monoclinic Sc2O3: calculated and measured properties

Density
- calculated, HSE06: 4.15 g/cm³
- calculated, PBE: 4.06 g/cm³
- calculated, r2SCAN: 4.14 g/cm³
- calculated, PBEsol: 4.199 g/cm³
- lab: 4.163 g/cm³ (monoclinic)